DFT results

hcp Ni [P63/mmc], (0001) surface, 8.0 Å film
functional: PBE
density of states within about 0.2 eV of the Fermi level: 1.897 states/eV per atom
spin polarisation near the Fermi level: -82.18 %
largest spin moment on one atom: 0.714 μB

SnPt2Se6 [C2/m, #12]
functional: PBE+D3(BJ)
remark: doubtful
density of states within about 0.2 eV of the Fermi level: 0.128 states/eV per atom

TiV4Si3 (1 0 1) surface [I4/mcm, #140], 8.5 Å thick layer
functional: LDA
density of states within about 0.2 eV of the Fermi level: 0.871 states/eV per atom

PdNiGeSi [Pmm2], (110) surface, 4.6 Å film
functional: PBE
density of states within about 0.2 eV of the Fermi level: 0.294 states/eV per atom

W2CSi (11-20) surface [P-6m2, #187], 10.4 Å thick layer
functional: r2SCAN
density of states within about 0.2 eV of the Fermi level: 0.407 states/eV per atom

Ni3Sn4 [C2/m]
functional: PBE
density of states within about 0.2 eV of the Fermi level: 0.436 states/eV per atom

Na2Au3, (100) film, about 7 Å thick
functional: PBE
remark: doubtful
density of states within about 0.2 eV of the Fermi level: 0.376 states/eV per atom

CaFeCoP2 (1 0 0) surface [I-4m2, #119], 3.8 Å thick layer
functional: LDA
remark: doubtful
density of states within about 0.2 eV of the Fermi level: 0.938 states/eV per atom

AgPAsI [Pmm2], (110) surface, 8.2 Å film
functional: LDA
remark: doubtful
density of states within about 0.2 eV of the Fermi level: 0.168 states/eV per atom

IrCuAl4 (1 0 0) surface [I422, #97], 9.0 Å thick layer
functional: r2SCAN
density of states within about 0.2 eV of the Fermi level: 0.395 states/eV per atom

MoRuNi [C2/m], (100) surface, 9.3 Å film
functional: r2SCAN+rVV10
density of states within about 0.2 eV of the Fermi level: 0.938 states/eV per atom

Mn3Sn (0001) surface [P63/mmc, #194], 8.5 Å thick layer
functional: PBEsol
density of states within about 0.2 eV of the Fermi level: 1.119 states/eV per atom
spin polarisation near the Fermi level: -6.38 %
largest spin moment on one atom: 2.669 μB

InBi [P4/nmm]
functional: PBE
remark: doubtful
density of states within about 0.2 eV of the Fermi level: 0.267 states/eV per atom

TiVSi4 (0 1 0) surface [P21/m, #11], 3.6 Å thick layer
functional: r2SCAN
density of states within about 0.2 eV of the Fermi level: 0.464 states/eV per atom

Au3Ag2, (001)-cut slab, approx. thickness: 7 Å, orientation: {110} (parent cubic basis)
functional: PBEsol
density of states within about 0.2 eV of the Fermi level: 0.273 states/eV per atom

TiRuO4 [Cmmm, #65]
functional: r2SCAN
density of states within about 0.2 eV of the Fermi level: 0.388 states/eV per atom
spin polarisation near the Fermi level: -89.80 %
largest spin moment on one atom: 1.142 μB

TaN [P-62m], (10-10) surface, 12.0 Å film
functional: AM05
density of states within about 0.2 eV of the Fermi level: 0.342 states/eV per atom

Ni2GeSi [P21], (100) surface, 4.5 Å film
functional: r2SCAN
density of states within about 0.2 eV of the Fermi level: 0.382 states/eV per atom

ZrCl [R-3m, #166], free-standing 2D crystal, 1 monolayer
functional: PBE+D3(BJ)
remark: doubtful
density of states within about 0.2 eV of the Fermi level: 0.239 states/eV per atom

nisbite (NiSb2), (0 1 0)-oriented surface, 15.9 Å thick layer
functional: r2SCAN
density of states within about 0.2 eV of the Fermi level: 0.458 states/eV per atom

RhTe2 (1 0 0) surface [Pnnm, #58], 5.4 Å thick layer
functional: revPBE
density of states within about 0.2 eV of the Fermi level: 0.782 states/eV per atom

HfNbCN [R3m]
functional: r2SCAN+rVV10
density of states within about 0.2 eV of the Fermi level: 0.310 states/eV per atom
mean Fermi velocity: 7.151 10⁵ m/s

L12 Ni3Fe (1 1 1) surface, 6.1 Å thick layer
functional: PBE
density of states within about 0.2 eV of the Fermi level: 0.918 states/eV per atom
spin polarisation near the Fermi level: -71.42 %
largest spin moment on one atom: 3.017 μB

ordered PtSSe0.5Te0.5 [Cm, #8]
functional: LDA
density of states within about 0.2 eV of the Fermi level: 0.243 states/eV per atom